DFT results

When SrRu2O6 in P-31m, No. 162 is calculated with r²SCAN, the bulk modulus is 104 GPa. When Sr4GaSb in Pnma, No. 62 is calculated with r2SCAN+rVV10, the bulk modulus is 28 GPa. We ran r²SCAN on Gd8MnAl7O24 in P-1, No. 2 and found that its bulk modulus is 200 GPa. When Tb2Pt6Al in C2/m, No. 12 is calculated with r2SCAN+rVV10, the bulk modulus is 178 GPa. When AgTe3 in Im-3m, No. 229 is calculated with r2SCAN+rVV10, the bulk modulus is 60 GPa. When Ag2SiSe2S in Cmc2_1, No. 36 is calculated with r2SCAN+rVV10, the bulk modulus is 54 GPa. We ran r²SCAN on Hf2Ta2C3 in C2/m, No. 12 and found that its bulk modulus is 231 GPa. When BaPtSi3 in I4mm, No. 107 is calculated with r²SCAN, the bulk modulus is 96 GPa. In the lab, SiC (P63mc) shows a bulk modulus of 220 GPa (4H, 300 K). When 4H-SiC in P63mc is calculated with r2SCAN+rVV10, the bulk modulus is 230 GPa. We ran r2SCAN+rVV10 on Y5ScN6 in C2/m, No. 12 and found that its bulk modulus is 178 GPa. In experiments on YAlO3 (Pnma), the bulk modulus is 200.4 GPa. We ran r²SCAN on YAlO3 in P6_3cm, No. 185 and found that its bulk modulus is 181 GPa. When Fe7Al12 in P-1, No. 2 is calculated with PBEsol, the bulk modulus is 137 GPa.